[HSE06 hybrid DFT] Cs3 I2 N6 Rb1 (space group P4): Rb2N3I–Cs2N3I mixing energy (P4/mbm endmembers as reference) = 2.471 meV atom⁻¹